When Ba4SrO5 (I4/m) (sheared by +1.12% between the [110] and [001] axes) is calculated with PBEsol, the lowest zone-center optical phonon frequency (negative if imaginary) is 52.71 cm^-1, the average electronic part of the relative permittivity is 4.226 and the direction-averaged n(0) is 2.056.

When PdCuO2 (R-3m) is calculated with HSE06 (remark: doubtful: the run may have ended in a false, metastable or unconverged electronic or spin state), the electronic density of states near the Fermi level (within about 0.2 eV) is 0.527 states/eV per atom and the mean Fermi velocity ⟨vF⟩ is 4.140 10⁵ m/s.